Calculated properties

| formula | symmetry | system | functional | remark | result |
|---|---|---|---|---|---|
| AlSc2GaN4 | P2/m | - | r²SCAN | - | lattice constant a 5.253 Å; lattice constant b 3.079 Å; lattice constant c 5.337 Å; density 4.963 g/cm³; mean distance to the nearest neighbour 2.131 Å; mean distance from Ga to its 6 nearest neighbours 2.139 Å |
| Cu2CdGeTe4 | I-42m | Bi substituting for Te, 1 in 16 | HSE | - | computed gap between filled and empty levels 0.000 eV |
| triclinic silver dimolybdate | - | Mg atom occupying an Ag lattice site (Mg_{Ag}) (5-fold site), 1/8 substitution | DFT-LDA | doubtful: it includes the strain energy of another functional's geometry | substitution energy -4.3 eV |
| Zr8C4O | P-4m2 | neutral C vacancy (site 3 of 3), 26-atom cell, from the pure elements | GGA-PBEsol | - | formation energy 2.4 eV |
| Y3Si2 | P4/mbm | neutral He interstitial defect (He_{i}), 30-atom host supercell, Y-rich regime | MACE-MPA-0 (machine-learned potential) | - | formation energy 0.4 eV |
| HfTiPt3Ni3 | Fmmm | - | r²SCAN | - | mean distance from Hf to its 12 nearest neighbours 2.708 Å |
| B4P3Sb | Amm2 | neutral Sb self-interstitial (Sb_{i}), 64 atoms per supercell | GGA-PBEsol | doubtful: the moment doesn't fit the electron count, so bands are partly filled on this k-mesh | net spin moment of the cell 0.725 μB; largest spin moment on one atom 0.098 μB |
| wurtzite-derived Mg2SbN3 | Cmc21 | (100) surface, slab thickness = 15.4 Å | DFT-LDA | - | ionization potential 5.2 eV |
| NaLi2Sb | Fm-3m | - | HSE | - | computed widest gap near the Fermi level 1.227 eV; computed gap between filled and empty levels 1.227 eV |
| Cu3Si | - | (0001) film, about 8 Å thick, with Au for the outermost Cu | r²SCAN-L | doubtful | work function 4.9 eV |
| NaSrCuF6 | P312 | - | r²SCAN+rVV10 | - | largest spin moment on one atom 1.244 μB |
| CdHg4Se4Te | I-4m2 | - | PET-OMat-S (machine-learned potential) | without LO-TO splitting | highest zone-center phonon frequency 162 cm⁻¹ |
| Au2ZnAt4 | P-42m | Al atom occupying a Zn lattice site (Al_{Zn}), 1/4 substitution | HSE | - | computed gap between filled and empty levels 0.000 eV |
| K2SrCr2O8 | R-3m | - | PET-OMAD-S (machine-learned potential) | - | shear modulus (Hill average) 19.05 GPa; Young's modulus (Hill average) 49.53 GPa; elastic constant C11 63.48 GPa; elastic constant C12 28.89 GPa; elastic constant C13 26.40 GPa; elastic constant C33 82.48 GPa |
| Na2ThF6 | P-31m | neutral Na monovacancy (V_{Na}), 27 atoms per supercell | mBEEF | - | net spin moment of the cell 1 μB; largest spin moment on one atom 0.068 μB |
| Sc3SeS2 | Immm | (001) surface, slab thickness = 11.1 Å | r²SCAN | - | density of states within about 0.2 eV of the Fermi level 0.556 states/eV per atom |